Au2SbAsS4 (space group P1) by DFT-PBEsol (remark: without LO-TO splitting) -> highest Γ-point phonon frequency 405 1/cm
L12 Ag3In, +1% [111] uniaxial strain by HISS -> calculated bandgap 0.0 eV
In1 Li1 Pt1 Ti1 (space group F-43m, cubic) by LMBJ -> calculated minimum direct energy gap 1.425 eV
ordered AlP0.6Sb0.4 (space group I-4m2, tetragonal) by DFT-PBEsol -> average volume per atom 24 A^3/atom